Simulation summary

CaPt12B6 (space group R-3m); r²SCAN; interband ε2 (0.5 eV) 49; interband ε2 (0.75 eV) 49; interband ε2 (1 eV) 29; interband ε2 (1.25 eV) 30; interband ε2 (1.5 eV) 22; interband ε2 (2 eV) 19
BiRhS2 (space group No. 156); r2SCAN+rVV10; interband ε2 (0.5 eV) 1.0; interband ε2 (0.75 eV) 6.2; interband ε2 (1 eV) 14; interband ε2 (1.25 eV) 31; interband ε2 (1.5 eV) 24; interband ε2 (2 eV) 16
AlGeSr2 (space group No. 11); r²SCAN; interband ε2 (3 eV) 11; interband ε2 (5 eV) 5.9
LaMg5Zn2 (space group No. 71); r²SCAN; interband ε2 (0.5 eV) 66; interband ε2 (0.75 eV) 39; interband ε2 (1 eV) 30; interband ε2 (1.25 eV) 35; interband ε2 (1.5 eV) 33; interband ε2 (2 eV) 20
Pd3Pt3Zr2 (space group No. 47); r²SCAN; interband ε2 (0.5 eV) 7.3; interband ε2 (0.75 eV) 6.5; interband ε2 (1 eV) 10; interband ε2 (1.25 eV) 15; interband ε2 (1.5 eV) 21; interband ε2 (2 eV) 45
Hg·NH3 (space group No. 39); r2SCAN+rVV10; interband ε2 (3 eV) 7.7; interband ε2 (5 eV) 4.7
Ag2La3Ni7 (space group No. 166); r²SCAN; interband ε2 (3 eV) 16; interband ε2 (5 eV) 5.8
Sc2PtSn (space group P21/m); r²SCAN; interband ε2 (0.5 eV) 28; interband ε2 (0.75 eV) 42; interband ε2 (1 eV) 45; interband ε2 (1.25 eV) 35; interband ε2 (1.5 eV) 25; interband ε2 (2 eV) 20
BiUTe (space group P4/nmm); r2SCAN+rVV10; interband ε2 (3 eV) 11; interband ε2 (5 eV) 11
Y2CuAl (space group Fm-3m); r²SCAN; interband ε2 (3 eV) 12; interband ε2 (5 eV) 5.5
IrMgPtTi (space group No. 119); r²SCAN; interband ε2 (3 eV) 21; interband ε2 (5 eV) 9.8
La3Ru2Pd (space group P4/mmm); r²SCAN; interband ε2 (0.5 eV) 69; interband ε2 (0.75 eV) 42; interband ε2 (1 eV) 32; interband ε2 (1.25 eV) 27; interband ε2 (1.5 eV) 28; interband ε2 (2 eV) 21
Cu3Hf2Pt (space group No. 99); r²SCAN; interband ε2 (3 eV) 15; interband ε2 (5 eV) 13
Ge7Ir2La3 (space group No. 65); r²SCAN; interband ε2 (0.5 eV) 52; interband ε2 (0.75 eV) 34; interband ε2 (1 eV) 31; interband ε2 (1.25 eV) 24; interband ε2 (1.5 eV) 21; interband ε2 (2 eV) 22
Sc8Te (space group No. 139); r²SCAN; interband ε2 (3 eV) 9.9; interband ε2 (5 eV) 5.4
Pd3Zr (space group No. 194); r²SCAN; interband ε2 (0.5 eV) 12; interband ε2 (0.75 eV) 12; interband ε2 (1 eV) 15; interband ε2 (1.25 eV) 27; interband ε2 (1.5 eV) 21; interband ε2 (2 eV) 23
Ag4Mg3Y2 (space group No. 164); r²SCAN; interband ε2 (0.5 eV) 89; interband ε2 (0.75 eV) 43; interband ε2 (1 eV) 33; interband ε2 (1.25 eV) 23; interband ε2 (1.5 eV) 15; interband ε2 (2 eV) 9.1
Pd7Au5 (space group C2/m); r²SCAN; interband ε2 (3 eV) 10; interband ε2 (5 eV) 5.1
CaRhIr2B2 (space group Cmmm); r²SCAN; interband ε2 (0.5 eV) 31; interband ε2 (0.75 eV) 22; interband ε2 (1 eV) 24; interband ε2 (1.25 eV) 17; interband ε2 (1.5 eV) 13; interband ε2 (2 eV) 14
ZrTaAlC (space group P-6m2); r²SCAN; interband ε2 (3 eV) 12; interband ε2 (5 eV) 10
Nb2RhV3 (space group No. 194); r²SCAN; interband ε2 (0.5 eV) 99; interband ε2 (0.75 eV) 60; interband ε2 (1 eV) 47; interband ε2 (1.25 eV) 45; interband ε2 (1.5 eV) 38; interband ε2 (2 eV) 33
Ni2PdPt3 (space group No. 123); r²SCAN; interband ε2 (3 eV) 12; interband ε2 (5 eV) 4.9
PdRuZr6 (space group No. 139); r²SCAN; interband ε2 (0.5 eV) 96; interband ε2 (0.75 eV) 54; interband ε2 (1 eV) 40; interband ε2 (1.25 eV) 36; interband ε2 (1.5 eV) 30; interband ε2 (2 eV) 25
InPtRhSc (space group No. 119); r²SCAN; interband ε2 (3 eV) 12; interband ε2 (5 eV) 11
Sb2Si2Tm5 (space group No. 64); r²SCAN; interband ε2 (0.5 eV) 28; interband ε2 (0.75 eV) 16; interband ε2 (1 eV) 20; interband ε2 (1.25 eV) 14; interband ε2 (1.5 eV) 13; interband ε2 (2 eV) 16
Al5RhSc (space group No. 123); r²SCAN; interband ε2 (0.5 eV) 26; interband ε2 (0.75 eV) 22; interband ε2 (1 eV) 16; interband ε2 (1.25 eV) 15; interband ε2 (1.5 eV) 22; interband ε2 (2 eV) 22
Y2PdPtIn4 (space group Amm2); r²SCAN; interband ε2 (0.5 eV) 45; interband ε2 (0.75 eV) 29; interband ε2 (1 eV) 29; interband ε2 (1.25 eV) 24; interband ε2 (1.5 eV) 24; interband ε2 (2 eV) 20
GaInPd (space group No. 62); r²SCAN; interband ε2 (3 eV) 12; interband ε2 (5 eV) 7.0
IrMg2Pt (space group No. 123); r²SCAN; interband ε2 (0.5 eV) 73; interband ε2 (0.75 eV) 54; interband ε2 (1 eV) 35; interband ε2 (1.25 eV) 22; interband ε2 (1.5 eV) 21; interband ε2 (2 eV) 15
AuNa2Zn3 (space group No. 166); r²SCAN; interband ε2 (0.5 eV) 60; interband ε2 (0.75 eV) 49; interband ε2 (1 eV) 37; interband ε2 (1.25 eV) 33; interband ε2 (1.5 eV) 24; interband ε2 (2 eV) 13
SScZr (space group No. 129); r²SCAN; interband ε2 (0.5 eV) 39; interband ε2 (0.75 eV) 42; interband ε2 (1 eV) 25; interband ε2 (1.25 eV) 17; interband ε2 (1.5 eV) 14; interband ε2 (2 eV) 11
AuGaLa6 (space group No. 139); r²SCAN; interband ε2 (0.5 eV) 75; interband ε2 (0.75 eV) 72; interband ε2 (1 eV) 56; interband ε2 (1.25 eV) 51; interband ε2 (1.5 eV) 40; interband ε2 (2 eV) 25